We ran mBEEF on monoclinic PdNi$_{5}$Te$_{3}$Se$_{5}$ [Cm, monoclinic] (remark: doubtful: it includes the strain energy of another functional's geometry) and found that its energy of formation is -0.27 eV/atom. We ran HSE on substitutional tellurium on the bromine site ($\mathrm{Te_{Br}}$) in a sheet of CuC$_{2}$NH$_{2}$Br (16.7% Te substitution) and found that its computed gap between filled and empty levels is 0.945 eV, its net spin moment of the cell is 1 μB and its largest spin moment on one atom is 0.281 μB. When the (11-20) surface of In2Al3P4Sb [R3m] (6.1 Å film) is calculated with sX-LDA, the electron affinity is 4.93 eV. We ran BEEF-vdW on a neutral aluminum antisite on the nickel site ($\mathrm{Al_{Ni}}$) in tetragonal NbMoNi$_{2}$Al$_{4}$ [P$\bar{4}$m2, tetragonal] (supercell of 32 atoms) and found that its density of states within about 0.4 eV of the Fermi level is 0.783 states/eV per atom. We ran r²SCAN on the tetragonal RuRh$_{4}$Pt$_{4}$ (100) surface [I4/mmm, tetragonal] (4.1 Å thick) and found that its mean distance to the nearest neighbour is 2.578 Å, its distance between the film's outermost nuclei is 2.683 Å and its shortest distance between two atoms is 2.458 Å. When the hexagonal Mg$_{4}$Pt$_{2}$GaSi (11$\bar{2}$0) surface [P$\bar{6}$m2, hexagonal] (6.5 Å thick) is calculated with r2SCAN+SOC, the work function is 4.11 eV. When a (010) film of PdNiSn (about 9 Å thick (on the ordered crystal's own axes), with Au for the outermost Pd) is calculated with GGA-PBEsol, the density of states within about 0.2 eV of the Fermi level is 0.470 states/eV per atom. We ran sX-LDA on the tetragonal Li$_{2}$AgAsS$_{4}$ (100) surface [I$\bar{4}$2m, tetragonal] (8.3 Å thick) and found that its ionization energy is 6.48 eV. We ran r²SCAN on tetragonal CsAgF$_{3}$ [I4/mcm, tetragonal] and found that its energy of formation is -2.10 eV/atom. We ran r²SCAN on tetragonal Mn$_{2}$Fe$_{3}$Pt$_{2}$Ni$_{3}$ [P4mm, tetragonal] (remark: not the ground state) and found that its computed band gap is 0.00 eV. When the (11-20) surface of SrRuFeO6 [P312] (10.1 Å film) is calculated with r²SCAN, the surface energy is 0.70 J/m2. When monoclinic Al4TeSeS2 [Cm, No. 8] is calculated with r2SCAN+D3(BJ), the volume is 24.8 Å³/atom. When the tetragonal LaCuIrGe$_{2}$ (100) surface [I$\bar{4}$m2, tetragonal] (8.3 Å thick) is calculated with BEEF-vdW (remark: doubtful: it includes the strain energy of another functional's geometry), the surface energy is 1.07 J/m2. When the (110) surface of Pt2Pd4In [C2/m] (10.7 Å film) is calculated with mBEEF (remark: doubtful: it includes the strain energy of another functional's geometry), the surface energy is 1.56 J/m2. We ran HSE on the rhombohedral MgHg$_{2}$ZnTe$_{4}$ (11$\bar{2}$0) surface [R3m, rhombohedral] (6.8 Å thick) and found that its electron affinity is 3.61 eV. When β-W is calculated with r2SCAN+rVV10, the density of states within about 0.4 eV of the Fermi level is 0.372 states/eV per atom.